Computed values

## chalcopyrite zinc silicon diphosphide (I-42d)
r²SCAN results
thermal expansion coefficient along the a axis at room temperature: 6.6 10⁻⁶/K
linear thermal expansion coefficient αb at room temperature: 6.6 10⁻⁶/K
linear thermal expansion coefficient along the c axis at room temperature: 3.1 10⁻⁶/K
experiment: linear thermal expansion coefficient = 4.4 10⁻⁶/K (chalcopyrite, polycrystal, 298 K), linear thermal expansion coefficient = 3.5 10⁻⁶/K (along c, 300 to 1400 K)

## Sr3Mn2TaO9 (P-3m1)
r2SCAN+U and HSE06 results
frequency ω of the strongest infrared-active mode: 581 cm⁻¹
highest infrared intensity among the vibrational modes: 5965 km/mol
total infrared intensity: 23285 km/mol
highest polar longitudinal optical phonon frequency: 788 cm⁻¹

## CuNi2(PO4)2 (P2_1/c)
r2SCAN+U results
vib. free energy (50 K): 88 meV atom⁻¹
vib. free energy (100 K): 87 meV atom⁻¹
vib. free energy (200 K): 80 meV atom⁻¹
vib. free energy (298 K): 67 meV atom⁻¹
vib. free energy (600 K): -6 meV atom⁻¹
vib. free energy (1000 K): -155 meV atom⁻¹

## Bi2In4S9 (P-3c1)
r²SCAN results
ε(0): 26.3

## Na4MoO2N2 (P-1)
HSE results
high-frequency relative permittivity: 3.05
refractive index: 1.75
birefringence Δn: 0.150
normal-incidence reflectance below the band gap: 0.074
electronic polarisability: 13.0 Å³ per formula unit

## Cu3AuS2 (P1), p-type carriers
HSE06 + spin-orbit coupling results
thermoelectric power at room temperature and a carrier density of 1e+18 cm⁻³: 428 μV K⁻¹
thermoelectric power at room temperature and a carrier density of 1e+19 cm⁻³: 234 μV K⁻¹
thermoelectric power at room temperature and a carrier density of 1e+20 cm⁻³: 79 μV K⁻¹
thermoelectric power at room temperature and a carrier density of 1e+21 cm⁻³: 29 μV K⁻¹

## AlCr4Se8 (F-43m), T = 300 K
r²SCAN results
heat-carrier mean free path (median): 93 nm
median group velocity vg of the heat carriers: 2.1 km/s
median relaxation time of heat-carrying phonons: 30 ps

## manganese(III) orthophosphate (Pnma)
r2SCAN+U results
average volume per atom: 11.5 Å3/atom

## copper zinc tin sulphide (I-4), free carriers (electrons)
r2SCAN + spin-orbit coupling results
remark: The undoped crystal's own electrons and holes change the coefficient by 10 μV/K or more up to 10¹⁸ per cm³ at 600 K and up to 10¹⁹ at 900 K, and the second set's often at heavier doping and lower temperature too. Those values hang on the gap, and on giving electrons and holes the same relaxation time. r2SCAN usually makes a gap too narrow. HSE06 gives these bands a gap of 1.32 eV
thermoelectric power at room temperature and a carrier density of 1e+18 cm⁻³: -233 μV K⁻¹
thermoelectric power at room temperature and a carrier density of 1e+19 cm⁻³: -87 μV K⁻¹
thermoelectric power at room temperature and a carrier density of 1e+20 cm⁻³: -40 μV K⁻¹

## cubic perovskite rubidium cobalt trifluoride
r2SCAN+U results
vib. free energy (50 K): 40 meV atom⁻¹
vib. free energy (100 K): 37 meV atom⁻¹
vib. free energy (200 K): 23 meV atom⁻¹
vib. free energy (298 K): -2 meV atom⁻¹
vib. free energy (600 K): -119 meV atom⁻¹
vib. free energy (1000 K): -333 meV atom⁻¹

## BaSn2O3 (C2)
r²SCAN results
remark: signs depend on the cell's orientation
linear EO (Pockels) coefficient r52: 0.73 pm/V
linear EO (Pockels) coefficient r43: 0.00 pm/V

## Ca2(AsO4)Cl (Pbcm), at 300 K
r²SCAN results
100 × F_cubic/F_harmonic at classical thermal displacements: 16
percentage of the inverse lifetime of heat-carrying phonons due to four-phonon collisions: 9
percent of lattice heat conduction due to interband phonon tunneling: 20

## hexagonal potassium lithium sulphate
r²SCAN results
powder SHG coefficient: 0.46 pm/V
largest nonlinear optical coefficient d with fundamental and second harmonic polarised in the same direction: 0.72 pm/V
Miller δ: 0.278 pm/V

## Ti2Ni2GaSb (I-42d)
r²SCAN results
rms vibrational amplitude of titanium along a single axis at T = 0 K: 0.041 angstrom
rms vibrational amplitude of nickel along a single axis at T = 0 K: 0.039 angstrom
rms vibrational amplitude of gallium along a single axis at T = 0 K: 0.039 angstrom
rms vibrational amplitude of antimony along a single axis at T = 0 K: 0.032 angstrom

## RhPTe (Pbca)
r²SCAN results
vib. free energy (50 K): 41 meV atom⁻¹
vib. free energy (100 K): 39 meV atom⁻¹
vib. free energy (200 K): 25 meV atom⁻¹
vib. free energy (298 K): 2 meV atom⁻¹
vib. free energy (600 K): -111 meV atom⁻¹
vib. free energy (1000 K): -320 meV atom⁻¹

## CuBSe2 (Pna2_1)
r²SCAN results
remark: signs depend on the cell's orientation
linear EO (Pockels) coefficient r13: -0.60 pm/V
linear EO (Pockels) coefficient r33: 0.42 pm/V
linear EO (Pockels) coefficient r51: -0.41 pm/V
linear EO (Pockels) coefficient r42: -0.39 pm/V
linear EO (Pockels) coefficient r23: -0.26 pm/V

## Sn4OF6 (P2_12_12_1)
r²SCAN results
dominant Raman mode frequency: 369 cm⁻¹
percentage share of the strongest Raman line in the spectrum's area: 10
Raman scattering efficiency S of the strongest mode: 64 ×10⁻⁹ per cm per sr
Raman scattering efficiency dS/dΩ summed over all modes: 640 ×10⁻⁹ per cm per sr
average electronic dielectric constant: 3.42

## ordered Ga0.25Al0.75N (Pm), Al 2p core level, reference: aluminium, in space group 225
r²SCAN results
core-level-to-VBM binding energy difference: 71.44 eV
core-electron binding energy shift (ΔCEBE): -1.26 eV
initial-state BE shift: -3.08 eV
BE shift due to core-hole screening: 1.82 eV

## CaNb4O11 (P6_322)
r²SCAN results
formation energy per atom: -3.02 eV atom⁻¹

## InBS2 (R-3m)
r²SCAN results
Frohlich coupling strength for holes: 2.68
stabilisation energy of the hole polaron: 46 meV
m_pol (holes): 1.6 mₑ
mean energy of the longitudinal polar phonons: 17 meV

## stannite Cu2ZnSiTe4
r2SCAN and r2SCAN+rVV10 results
ε(0): 12.7

## Rb2PbO3 (Cmc2_1)
r²SCAN results
average on-site IFC (Rb): 40 N/m
average on-site IFC (Pb): 341 N/m
average on-site IFC (O): 126 N/m

## Li7SbO6 (R3)
HSE results
high-frequency relative permittivity: 2.92
refractive index: 1.71
birefringence Δn: 0.026
normal-incidence reflectance below the band gap: 0.068
electronic polarisability: 11.9 Å³ per formula unit

## YB (Cmcm)
r2SCAN+rVV10 results
Y a-axis RMS displacement at 298 K: 0.079 angstrom
r.m.s. amplitude of vibration of yttrium parallel to the b axis at 298 K: 0.083 angstrom
298 K rms displacement ⟨u_c²⟩^(1/2) of yttrium atoms: 0.073 angstrom
B a-axis RMS displacement at 298 K: 0.083 angstrom
r.m.s. amplitude of vibration of boron parallel to the b axis at 298 K: 0.091 angstrom
298 K rms displacement ⟨u_c²⟩^(1/2) of boron atoms: 0.065 angstrom

## Mg2SnSiAs4 (I-4)
r2SCAN+rVV10 and r2SCAN results
single-crystal elastic constant C16: -0.8 GPa

## Ca2MgNpN4 (I4/mmm)
r²SCAN results
remark: without LO-TO splitting
maximum zone-center phonon frequency (no LO-TO splitting): 607 cm⁻¹

## YNbRh2Bi2 (Pmn2_1), T = 300 K
r²SCAN results
100 × F_cubic/F_harmonic at classical thermal displacements: 15
percentage of the inverse lifetime of heat-carrying phonons due to four-phonon collisions: 4
percent of lattice heat conduction due to interband phonon tunneling: 2

## barium squarate (I4/mcm), T = 300 K
r²SCAN results
lattice heat conductivity: 3.5 W/m-K
isotopically pure κph: 3.5 W/m-K
lattice thermal conductivity κL for 100 nm grains: 2.4 W/m-K
lattice contribution to the thermal diffusivity: 2.0 mm²/s
isochoric volumetric heat capacity: 1.74 MJ/(m³ K)
Cv-weighted anharmonic phonon linewidth as % of frequency: 2.8

## Y4PtGa12 (Im-3m)
r²SCAN results
average on-site IFC (Y): 125 N/m
average on-site IFC (Pt): 128 N/m
average on-site IFC (Ga): 91 N/m

## strontium metatantalate (C2/m)
r²SCAN results
Sr phonon band center: 133 cm⁻¹
Ta phonon band center: 186 cm⁻¹
O phonon band center: 455 cm⁻¹

## K2ZnP4O12 (Cc)
r²SCAN results
remark: signs depend on the cell's orientation
electronic part of the linear electro-optic coefficient r33: -0.03 pm/V
electronic part of the linear electro-optic coefficient r13: 0.06 pm/V
electronic part of the linear electro-optic coefficient r42: 0.03 pm/V
electronic part of the linear electro-optic coefficient r21: 0.08 pm/V
electronic part of the linear electro-optic coefficient r51: 0.06 pm/V
electronic part of the linear electro-optic coefficient r53: -0.09 pm/V

## LiNbO3-type FeScO3 (R3c), at 300 K
r2SCAN+U results
lattice heat conductivity: 12 W/m-K
isotopically pure κph: 12 W/m-K
lattice thermal conductivity κL for 100 nm grains: 7.6 W/m-K
lattice contribution to the thermal diffusivity: 4.2 mm²/s
isochoric volumetric heat capacity: 2.93 MJ/(m³ K)
Cv-weighted anharmonic phonon linewidth as % of frequency: 1.8